Simulation summary

Cd2HgZnS4 [Cm] was studied in MACE-MPA-0 (machine-learned potential), where its cell volume per atom equals 24.8 Å3/atom. Ca3GeO5 [P-43m] was studied in DFT (r2SCAN), where its cell volume per atom equals 14.4 Å3/atom. Within r²SCAN+SOC, YPd5Al4 [P4/mmm] (+1.5% uniaxial deformation along [100]) is found to have a cell volume per atom of 15.5 Å3/atom. Within MACE-MPA-0 (machine-learned potential), Fe2PdMn6 [C2/m] (+0.8% biaxial strain in the (001) plane) (remark: not the ground state) is found to have a cell volume per atom of 12.1 Å3/atom. Pb2SnSiSb4 [I-4] was studied in DFT (r2SCAN), where its cell volume per atom equals 28.4 Å3/atom. LuBiK2F8 [P4/mmm] was studied in SevenNet-0 (machine-learned potential), where its cell volume per atom equals 15.8 Å3/atom. KAgCdS2 [P2/c] was studied in hybrid DFT (HSE06), where its cell volume per atom equals 27.5 Å3/atom. Within r²SCAN+D3(BJ), SnTeS4 [P-1] (+1% biaxial strain in the (100) plane) is found to have a cell volume per atom of 24.3 Å3/atom. Ti2TaMoCu2 [P4mm] was studied in HSE12s, where its cell volume per atom equals 15.1 Å3/atom. MoCo [Pmma] was studied in DFT (r2SCAN), where its cell volume per atom equals 12.6 Å3/atom. Within SevenNet-l3i5 (machine-learned potential), NaLi2MoF6 [R-3] is found to have a cell volume per atom of 12.8 Å3/atom. BaSrGe4 [P2/m] was studied in DFT-PBEsol, where its cell volume per atom equals 26.0 Å3/atom.